DFT results

Al(111)/bixbyite-structured In2O3(110) by r2SCAN+rVV10 with HSE06 band edges -> n-type SBH -0.45 eV
C49-TiSi2(021) on Si(110) by DFT (r2SCAN) (remark: an idealized interface; this method failed its lab check) -> electron Schottky barrier height 0.41 eV, Schottky barrier height for holes 0.37 eV
Mo(110) on LiF(001) (rock salt structure) by r2SCAN+rVV10 -> interfacial spacing d 2.67 angstrom
β-AlGaO3/β-Al0.5In0.5GaO3 interface on β-Ga2O3(001) by a dielectric-dependent hybrid+SOC (remark: this method failed a lab check: barrier for holes) -> Ev(first layer) - Ev(second layer) -0.305 eV
P21/m HfSe3(10-1) on F-43m InP(110) by r2SCAN+rVV10 with HSE06 band edges -> Ev(film) - Ev(substrate) 1.42 eV, Ec(film) - Ec(substrate) 0.87 eV
orthorhombic Sb2Se3(101) on a rhombohedral KPrO2(10-14) substrate by r2SCAN+rVV10 -> ideal work of separation 0.45 J m-2, minimum distance across the interface d_min 1.95 angstrom, potential step due to the interface dipole 1.91 eV
c-BN(001)–LaPt5 interface by r2SCAN with HSE06 band edges (remark: this method failed its lab check) -> n-type SBH 3.80 eV, p-type SBH 1.98 eV
rhombohedral Ti2O3(0001) on a cubic YSb(100) substrate by r2SCAN+rVV10 -> ideal work of separation 1.16 J m-2, minimum distance across the interface d_min 2.56 angstrom, contact potential difference Φ(film) − Φ(substrate) -0.42 eV
cubic CrN(100) on a cubic BaSe(100) substrate by r2SCAN+rVV10 -> ideal work of separation 0.68 J m-2, minimum distance across the interface d_min 2.76 angstrom, potential step due to the interface dipole 0.76 eV
apatite Ca5P3O12F(0001) on a trigonal SrMg2N2(0001) substrate by r2SCAN+rVV10 -> ideal work of separation 0.84 J m-2, minimum distance across the interface d_min 2.04 angstrom, potential step due to the interface dipole -0.83 eV
hexagonal CdS(10-10)/zinc-blende AlSb(110) by r2SCAN+rVV10 with HSE06 band edges -> Ev(film) - Ev(substrate) -1.32 eV, Ec(film) - Ec(substrate) -0.69 eV
hexagonal TaSi2(10-10) on a triclinic Te3SeO8(001) substrate by r2SCAN+rVV10 (remark: this method failed a lab check: work of separation) -> ideal work of separation 2.40 J m-2
vertical Mo0.75W0.25Se2/WSSe heterostructure of monolayers by r2SCAN+rVV10 -> interlayer binding energy 17.63 meV/Å², vdW gap width 3.541 angstrom, interface dipole barrier 0.042 eV
Pna21 ZnCl2(110) on I41/amd YVO4(110) by r2SCAN+rVV10 -> ideal work of separation 0.83 J m-2, minimum distance across the interface d_min 1.91 angstrom, potential step due to the interface dipole 1.28 eV
Ta(110) on WSi2(101) (molybdenum disilicide structure) by r2SCAN+rVV10 -> interfacial spacing d 1.93 angstrom
CuSe2 on InAlAs2(001) by DFT (r2SCAN) -> interfacial energy σ -0.37 J m-2
PdTi gate electrode on HfO2 by r2SCAN with HSE06 band edges (remark: a learned potential made the glass; doubtful) -> p-type SBH 4.094 eV
ZnO(10-10)–PtSb interface by r2SCAN with HSE06 band edges (remark: this method failed its lab check) -> n-type SBH 0.15 eV, p-type SBH 2.35 eV
monoclinic V2Se9(110)/zinc-blende BeTe(110) by r2SCAN+rVV10 with HSE06 band edges -> Ev(film) - Ev(substrate) -0.51 eV, Ec(film) - Ec(substrate) -1.36 eV
F-43m AlAs(100) on P-4m2 Ga2AsP(001) [zincblende (100)], fit 4 by hybrid DFT (HSE06) (remark: not checked against measurements) -> Ev(film) - Ev(substrate) -0.32 eV, Ec(film) - Ec(substrate) -0.11 eV
Bi on GaN(10-10) by r2SCAN with HSE06 band edges (remark: this method failed its lab check) -> n-type SBH 1.17 eV, p-type SBH 1.98 eV
Pd(111)/BaO(001) by r2SCAN+rVV10 -> interfacial spacing d 2.42 angstrom
C2/m Hf2Te(001) on Pnma Ni2Si(001) by r2SCAN+rVV10 -> ideal work of separation 2.16 J m-2, minimum distance across the interface d_min 2.59 angstrom, contact potential difference Φ(film) − Φ(substrate) -1.33 eV
cubic YMg(100) on a hexagonal SrAgP(10-10) substrate by r2SCAN+rVV10 (remark: this method failed a lab check: work of separation) -> ideal work of separation 1.65 J m-2
α-Pt2Si(112) on a tetragonal ZnSiAs2(101) substrate by r2SCAN+rVV10 (remark: this method failed a lab check: work of separation) -> ideal work of separation 1.55 J m-2
ZnO(0001)–PtSn2 interface by r2SCAN with HSE06 band edges (remark: this method failed its lab check) -> n-type SBH -0.27 eV, p-type SBH 2.77 eV
Al0.7Ta0.3O1.8/4H-SiC interface by r2SCAN with hybrid band edges (remark: a learned potential made the glass) -> VBO (barrier for holes) 2.891 eV
6H SiC(0001)B on an orthorhombic ZnGeN2(100) substrate by r2SCAN+rVV10 -> ideal work of separation 2.94 J m-2, minimum distance across the interface d_min 1.67 angstrom, potential step due to the interface dipole 0.03 eV
P-4m2 AlGaAs2(112) [zincblende (110)] on P21/c La2Si2O7(011) by r2SCAN+rVV10 -> ideal work of separation 0.87 J m-2, minimum distance across the interface d_min 1.80 angstrom, potential step due to the interface dipole 2.81 eV
Ni3Ta gate electrode on Al2O3 by DFT (r2SCAN) (remark: a learned potential made the glass) -> vacuum work function of the separated metal slab 4.376 eV, work per unit area to separate the interface without relaxation 1.814 J m-2
Al0.75Ga0.25As0.875P0.125/GaAs interface on GaAs(110) by HSE06+SOC -> Ec(second layer) - Ec(first layer) -0.193 eV, Ev(first layer) - Ev(second layer) -0.479 eV, calculated band gap Eg of the first layer 1.976 eV, calculated band gap Eg of the second layer 1.304 eV
Zn0.6Sc0.4O1.2/SiGe3 interface by r2SCAN with hybrid band edges (remark: a learned potential made the glass; this method failed its lab check) -> CBO (insulator relative to the semiconductor) 1.097 eV, VBO (barrier for holes) 2.464 eV